DFT results

[r²SCAN+rVV10] Ca3Al2Sb4 (calcium aluminum antimonide) [C2/c]: aluminum 3p occupation number per atom = 2.0, antimony 5s occupation number per atom = 1.6, DOS-weighted average of E − E_VBM over occupied Sb 5s states = -9.45 eV, antimony 5p occupation number per atom = 4.3, DOS-weighted average of E − E_VBM over occupied Sb 5p states = -2.50 eV